Calculated properties

compound, symmetry, case, functional, remark, change in unrelaxed cleavage energy per Si atom with respect to the pristine crystal [eV], ideal cleavage strength (rigid separation) [GPa], "peak traction change Δσ_max/σ_max,0 relative to the pure crystal [%]"
TaN, P-6m2, "cleavage through a sheet of Si on N sites in the (10-10) plane, WC-type structure, 2.95 Si per nm² or 1 per 4 primitive cells of the plane, neutral cell, cut between atomic planes 1.70 Å apart, with N outermost on one side and Ta on the other", r²SCAN, not checked against measurements; r2SCAN probably overstates the clean faces' magnetism; the guest affects this cut only indirectly, -1.56, 54.2, -13.8